Computed values

aniline adsorbed on bare wurtzite ZnO(10-10), coverage 0.75 per nm², intact
functional: r2SCAN+rVV10
shortest adsorbate–surface N–Zn distance: 2.12 Å
minimum H-bond length, adsorbate N-H···O (H···acceptor distance): 1.98 Å
maximum change in C–N bond length upon adsorption: 0.034 Å
maximum change in N–H bond length upon adsorption: 0.023 Å
largest Δd(C-C) on adsorption: 0.015 Å